Calculated properties

aqueous cleavage of the Si-O bond of Si(OH)3-OB(OH)2 (a cluster model of borosilicate glass) by HO2⁻ (keeping its O-O bond), 3 additional explicit water molecules, 1 M etchant, associative mechanism by LC-ωPBE-D3(BJ)/SMD//B3LYP-D4 (remark: this method missed its lab check) -> maximum Gibbs energy rise from the reactants or any minimum to a later transition state at 25 °C 57.4 kJ/mol, log10 of the Eyring rate constant per bond (s⁻¹) at 25 °C and 1 M etchant 2.7
reaction in which HF cleaves the Ge–N bond of GeF3-NHGe(OH)3, a model fragment of an oxidised germanium nitride surface, in an aqueous medium, 3 additional explicit water molecules, 1 M etchant, associative mechanism by ωB97M-V/C-PCM//B3LYP-D4 (remark: this method missed its lab check) -> maximum Gibbs energy rise from the reactants or any on- or off-path minimum to a later transition state at 25 °C 50.3 kJ/mol, log10 of the Eyring rate constant per bond (s⁻¹) at 25 °C and 1 M etchant 4.0
reaction in which the OH⁻ anion, accompanied by the N(CH3)4⁺ cation, splits the Si–O bond of Si(CH3)2(OH)–OSiH3 (a cluster model of a low-permittivity organosilicate) in water, associative reaction path, 1 M etchant as a preformed complex, 3 added explicit waters by ωB97M-V/SMD//B3LYP-D4 (remark: this method missed its lab check) -> maximum Gibbs energy rise from the reactants or any minimum to a later transition state at 25 °C 62.1 kJ/mol, lg(k/s⁻¹) per bond from Eyring theory at 25 °C and c(preassociated etchant) = 1 mol/L 1.9
OH⁻-induced Si–H bond rupture in SiH(SiH3)(OH)-H (a molecular model of silicon) in aqueous media, 3 extra explicit H2O, [etchant] = 1 M, associative alternative to the lowest pathway found by r2SCAN-D4/SMD//B3LYP-D4 (remark: this method missed its lab check) -> maximum Gibbs energy rise from the reactants or any minimum to a later transition state at 25 °C 53.6 kJ/mol
the aqueous cleavage of the Si-Si bond of SiH2(SiH3)-SiH3 (a cluster model of silicon) by water, 1 further explicit water, in pure water, direct path with no adduct by ωB97M-V/C-PCM//B3LYP-D4 (remark: this method missed its lab check) -> maximum Gibbs energy rise from the reactants or any minimum to a later transition state at 25 °C 161.5 kJ/mol, log₁₀(k_TST/s⁻¹) per bond (pure H₂O, 25 °C) -15.5
reaction of H2SO5 with SiH(OH)-Si in aqueous solution (Si-Si bond oxidation, (100)-like edge of a Si10 cage cluster capped with H), stepwise oxidation mechanism, with 3 additional explicit waters, etchant as a preformed complex at 1 M by ωB97M-V/C-PCM//B3LYP-D4 (remark: this method missed its lab check) -> maximum Gibbs energy rise from the reactants or any minimum to a later transition state at 25 °C 118.2 kJ/mol, lg(k/s⁻¹) per bond from Eyring theory at 25 °C and c(preassociated etchant) = 1 mol/L -7.9
the aqueous cleavage of the Si-C bond of SiF3-CH=CH2 (a cluster model of a low-k film, as made or after a plasma) by F⁻, 3 further explicit waters, etchant at 1 mol/L, associative path by PBE0-D3(BJ)/SMD//B3LYP-D4 (remark: this method missed its lab check) -> maximum Gibbs energy rise from the reactants or any minimum to a later transition state at 25 °C 106.1 kJ/mol, log10 of the Eyring rate constant per bond (s⁻¹) at 25 °C and 1 M etchant -5.8
reaction of Si(OH)2F–OSiH3 (model compound for SiO2) with H3PO4 and the H3O⁺ ion that cleaves the Si–O linkage in water, 3 extra explicit H2O, [preassociated etchant] = 1 M, associative alternative to the lowest-energy path found by ωB97M-V/SMD//B3LYP-D4 (remark: this method missed its lab check) -> maximum Gibbs energy rise from the reactants or any minimum to a later transition state at 25 °C 79.3 kJ/mol
hydrolytic cleavage of the Ge–O bond in a Ge(OH)3-OSiH3 cluster representing the oxide of SiGe in water, microsolvated with 1 extra H2O, in neat H2O, associative (via adduct) by LC-ωPBE-D3(BJ)/SMD//B3LYP-D4 (remark: this method missed its lab check) -> maximum Gibbs energy rise from the reactants or any minimum to a later transition state at 25 °C 82.2 kJ/mol, log₁₀(k_TST/s⁻¹) per bond (pure H₂O, 25 °C) -1.6
oxidation by aqueous HO2⁻ of the Si–H bond in silicon modeled as a Si(SiH3)3–H cluster, pathway other than the lowest located, oxidation via two or more elementary steps, 6 additional waters treated explicitly, 1 molar etchant by PBE0-D3(BJ)/SMD//B3LYP-D4 (remark: this method missed its lab check) -> maximum Gibbs energy rise from the reactants or any minimum to a later transition state at 25 °C 87.7 kJ/mol
Si-Si bond oxidation by H2O2 in water (silicon cluster model Si(SiH3)(OH)2-SiH3), pathway other than the lowest located, oxidation via two or more elementary steps, 4 additional waters treated explicitly, 1 molar etchant by ωB97M-V/SMD//B3LYP-D4 (remark: this method missed its lab check) -> maximum Gibbs energy rise from the reactants or any minimum to a later transition state at 25 °C 104.2 kJ/mol
wet chemical oxidation of the In-P bond in InP (cluster model In(OH)2(H2O)-PH2) by aqueous H2O2, 1 further explicit water, etchant at 1 mol/L, multistep oxidation by DLPNO-CCSD(T)/CBS//B3LYP-D4 plus ωB97M-V/SMD solvation (remark: this method missed its lab check; the metal has fewer neighbors than in many solids, so may react far more easily than its film; the metal may hold too few waters; ωB97M-V's barriers on metals are below measured ones) -> maximum Gibbs energy rise from the reactants or any minimum to a later transition state at 25 °C 99.5 kJ/mol, log10 of the Eyring rate constant per bond (s⁻¹) at 25 °C and 1 M etchant -4.6
Hf(OH)3–OHf(OH)3 + H3O⁺(aq) (Hf–O acid hydrolysis, HfO2 cluster model), 2 more waters included explicitly, 1 mol dm⁻³ etchant, proceeds by hydrolysis by r2SCAN-D4/SMD//B3LYP-D4 (remark: this method missed its lab check; the metal has fewer neighbors than in many solids, so may react far more easily than its film; the metal may hold too few waters; ωB97M-V's barriers on metals are below measured ones; forms with a further bridge, which can be much lower, were left out) -> maximum Gibbs energy rise from the reactants or any minimum to a later transition state at 25 °C 52.9 kJ/mol, log10 of the Eyring rate constant per bond (s⁻¹) at 25 °C and 1 M etchant 3.5
the aqueous cleavage of the Si-O bond of Si(OSiH3)(OH)2-OSiH3 (a cluster model of SiO2) by water, 4 further explicit waters, in pure water, associative path by ωB97M-V/SMD//B3LYP-D4 (remark: this method missed its lab check) -> maximum Gibbs energy rise from the reactants or any minimum to a later transition state at 25 °C 81.1 kJ/mol, log₁₀(k_TST/s⁻¹) per bond (pure H₂O, 25 °C) -1.4
F⁻-induced Ti–O bond scission in the TiO2 model cluster Ti(OH)3-OTi(OH)3 in water, with 1 additional explicit H₂O, etchant 1 mol/L, path beginning with the incoming ligand binding to the metal by LC-ωPBE-D3(BJ)/SMD//B3LYP-D4 (remark: this method missed its lab check; the metal has fewer neighbors than in many solids, so may react far more easily than its film; the metal may hold too few waters; with so few waters the barrier may be far off; ωB97M-V's barriers on metals are below measured ones; forms with a further bridge, which can be much lower, were left out) -> maximum Gibbs energy rise from the reactants or any minimum to a later transition state at 25 °C 43.4 kJ/mol, log10 of the Eyring rate constant per bond (s⁻¹) at 25 °C and 1 M etchant 5.2
the aqueous cleavage of the Si-O bond of Si(OSiH3)(OH)2-OSiH3 (a cluster model of SiO2) by OH⁻, no further explicit waters, etchant at 1 mol/L, associative path by PBE0-D3(BJ)/SMD//B3LYP-D4 (remark: this method missed its lab check; with so few waters the barrier may be far off) -> maximum Gibbs energy rise from the reactants or any minimum to a later transition state at 25 °C 62.7 kJ/mol, log10 of the Eyring rate constant per bond (s⁻¹) at 25 °C and 1 M etchant 1.8
the aqueous cleavage of the Si-N bond of SiF3-N(CH3)2 (a cluster model of SiCN) by acid hydrolysis with H3O⁺, 3 further explicit waters, etchant at 1 mol/L, associative path by LC-ωPBE-D3(BJ)/SMD//B3LYP-D4 (remark: this method missed its lab check; ωB97M-V's Si-N barriers are far below those from measured etch rates) -> maximum Gibbs energy rise from the reactants or any on- or off-path minimum to a later transition state at 25 °C 63.3 kJ/mol, log10 of the Eyring rate constant per bond (s⁻¹) at 25 °C and 1 M etchant 1.7
the aqueous cleavage of the Ta-O bond of TaO(OH)2-OTaO(OH)2 (a cluster model of Ta2O5) by HF2⁻, 4 further explicit waters, etchant at 1 mol/L, an alternative to the lowest path found, a path on which the metal first binds the new group by r2SCAN-D4/SMD//B3LYP-D4 (remark: this method missed its lab check; rough, as a constrained structure stands in for a saddle; the metal has fewer neighbors than in many solids, so may react far more easily than its film; the metal may hold too few waters; ωB97M-V's barriers on metals are below measured ones; forms with a further bridge, which can be much lower, were left out) -> maximum Gibbs energy rise from the reactants or any minimum to a later transition state at 25 °C 64.3 kJ/mol
H3O⁺-mediated Si–O bond hydrolysis in Si(CH3)(OH)2–OSiH3 (low-k SiCOH cluster model) in aqueous solution, 2 additional explicit water molecules, 1 M etchant, associative mechanism by PBE0-D3(BJ)/SMD//B3LYP-D4 (remark: this method missed its lab check; probably too high, as the hydronium must stay beside the bond) -> maximum Gibbs energy rise from the reactants or any minimum to a later transition state at 25 °C 88.5 kJ/mol, log10 of the Eyring rate constant per bond (s⁻¹) at 25 °C and 1 M etchant -2.7
Si-N bond breaking by aqueous NH4⁺/HF2⁻ etchant in the Si nitride model cluster Si(NHSiH3)(NH2)2-NHSiH3, associative reaction path, 1 M etchant as a preformed complex, 3 added explicit waters by ωB97M-V/SMD//B3LYP-D4 (remark: this method missed its lab check; probably overstates the barrier, as another protonated group would leave first; ωB97M-V's Si-N barriers are far below those from measured etch rates) -> maximum Gibbs energy rise from the reactants or any minimum to a later transition state at 25 °C 46.2 kJ/mol, lg(k/s⁻¹) per bond from Eyring theory at 25 °C and c(preassociated etchant) = 1 mol/L 4.7
Si-N bond breaking by aqueous N(CH3)4⁺/OH⁻ etchant in the Si nitride model cluster Si(NHSiH3)(OH)2-NHSiH3, associative reaction path, 1 M etchant as a preformed complex, 3 added explicit waters by LC-ωPBE-D3(BJ)/SMD//B3LYP-D4 (remark: this method missed its lab check; ωB97M-V's Si-N barriers are far below those from measured etch rates) -> maximum Gibbs energy rise from the reactants or any minimum to a later transition state at 25 °C 58.2 kJ/mol, lg(k/s⁻¹) per bond from Eyring theory at 25 °C and c(preassociated etchant) = 1 mol/L 2.6
the aqueous oxidation of the Si-H bond of Si(SiH3)2F-H (a cluster model of silicon) by peracetic acid with HF, 3 further explicit waters, etchant at 1 mol/L, its parts already together, multistep oxidation by ωB97M-V/C-PCM//B3LYP-D4 (remark: this method missed its lab check) -> maximum Gibbs energy rise from the reactants or any minimum to a later transition state at 25 °C 107.9 kJ/mol, lg(k/s⁻¹) per bond from Eyring theory at 25 °C and c(preassociated etchant) = 1 mol/L -6.1
breaking of the Si-O bond in Si(OH)3-OB(OH)3⁻ (a model cluster for borosilicate glass) by H2F3⁻ in aqueous solution, 3 additional explicit water molecules, 1 M etchant, associative mechanism by ωB97M-V/C-PCM//B3LYP-D4 (remark: this method missed its lab check; continuum solvation is poor at so high a charge) -> maximum Gibbs energy rise from the reactants or any minimum to a later transition state at 25 °C 45.7 kJ/mol, log10 of the Eyring rate constant per bond (s⁻¹) at 25 °C and 1 M etchant 4.8
the aqueous cleavage of the Ge-O bond of GeF3-OSi(OH)3 (a cluster model of a silicate of Ge) by OH⁻, 3 further explicit waters, etchant at 1 mol/L, associative path by r2SCAN-D4/SMD//B3LYP-D4 (remark: this method missed its lab check) -> maximum Gibbs energy rise from the reactants or any minimum to a later transition state at 25 °C 30.7 kJ/mol, log10 of the Eyring rate constant per bond (s⁻¹) at 25 °C and 1 M etchant 7.4
Si-H cleavage reaction between the HF2⁻ anion and the native oxide layer on Si in aqueous media (cluster model: Si(OSiH3)(SiH3)2-H), 3 additional explicit water molecules, 1 M etchant, associative mechanism by ωB97M-V/C-PCM//B3LYP-D4 (remark: this method missed its lab check) -> maximum Gibbs energy rise from the reactants or any minimum to a later transition state at 25 °C 72.1 kJ/mol, log10 of the Eyring rate constant per bond (s⁻¹) at 25 °C and 1 M etchant 0.2
HF2⁻ attack on a Sc(OH)2(H2O)-NHSc(OH)2(H2O) cluster representing ScN with Sc–N bond rupture in aqueous medium, 3 extra explicit H2O, [etchant] = 1 M, incoming ligand coordinates to the metal first by ωB97M-V/SMD//B3LYP-D4 (remark: this method missed its lab check; the metal has fewer neighbors than in many solids, so may react far more easily than its film; the metal may hold too few waters; ωB97M-V's barriers on metals are below measured ones; forms with a further bridge, which can be much lower, were left out) -> maximum Gibbs energy rise from the reactants or any minimum to a later transition state at 25 °C 46.9 kJ/mol, log10 of the Eyring rate constant per bond (s⁻¹) at 25 °C and 1 M etchant 4.6
Si-N bond breaking by H3PO4(aq) in SiBN modeled as a SiF3-NHBH2 cluster, 3 additional explicit water molecules, 1 M etchant, associative mechanism by ωB97M-V/SMD//B3LYP-D4 (remark: this method missed its lab check; ωB97M-V's Si-N barriers are far below those from measured etch rates) -> maximum Gibbs energy rise from the reactants or any minimum to a later transition state at 25 °C 62.0 kJ/mol, log10 of the Eyring rate constant per bond (s⁻¹) at 25 °C and 1 M etchant 1.9, log_10 of the per-bond second-order Eyring rate constant (M⁻¹ s⁻¹) at 25 °C in the dilute limit 1.9
Si-H bond of SiH2(SiH3)-H, a model cluster for silicon, oxidized by aqueous H2O2 in the presence of NH3, 3 additional explicit solvent waters, etchant standard state 1 mol/L, etchant pieces together from the start, non-lowest alternative, single-step oxidation by ωB97M-V/C-PCM//B3LYP-D4 (remark: this method missed its lab check) -> maximum Gibbs energy rise from the reactants or any minimum to a later transition state at 25 °C 122.5 kJ/mol
the aqueous cleavage of the Si-C bond of Si(OH)3-CH3 (a cluster model of a low-k organosilicate) by water, 6 further explicit waters, in pure water, an alternative to the lowest path found, direct path with no adduct by r2SCAN-D4/SMD//B3LYP-D4 (remark: this method missed its lab check) -> maximum Gibbs energy rise from the reactants or any minimum to a later transition state at 25 °C 184.2 kJ/mol
acetic acid-induced Si–O scission in SiF3-OSi(OH)3 (a cluster mimicking SiO2) in aqueous medium, 3 additional explicit water molecules, 1 M etchant, associative mechanism by PBE0-D3(BJ)/SMD//B3LYP-D4 (remark: this method missed its lab check) -> maximum Gibbs energy rise from the reactants or any minimum to a later transition state at 25 °C 53.8 kJ/mol, log10 of the Eyring rate constant per bond (s⁻¹) at 25 °C and 1 M etchant 3.4
the aqueous oxidation of the Ge-Si bond of GeH(SiH3)2-SiH3 (a cluster model of SiGe) by H2O2 with F⁻, 3 further explicit waters, etchant at 1 mol/L, its parts already together, multistep oxidation by r2SCAN-D4/SMD//B3LYP-D4 (remark: this method missed its lab check; ωB97M-V's barriers for Ge and SiGe are far above those from measured etch rates) -> maximum Gibbs energy rise from the reactants or any minimum to a later transition state at 25 °C 61.6 kJ/mol, lg(k/s⁻¹) per bond from Eyring theory at 25 °C and c(preassociated etchant) = 1 mol/L 2.0
aqueous Sn-O scission with H2O2 as the etching species (no O-O cleavage, SnF3-OSn(OH)3 cluster for SnO2), 3 extra explicit H2O, [etchant] = 1 M, incoming ligand coordinates to the metal first by r2SCAN-D4/SMD//B3LYP-D4 (remark: this method missed its lab check; the metal has fewer neighbors than in many solids, so may react far more easily than its film; the metal may hold too few waters; ωB97M-V's barriers on metals are below measured ones; forms with a further bridge, which can be much lower, were left out) -> maximum Gibbs energy rise from the reactants or any on- or off-path minimum to a later transition state at 25 °C 59.2 kJ/mol, log10 of the Eyring rate constant per bond (s⁻¹) at 25 °C and 1 M etchant 2.4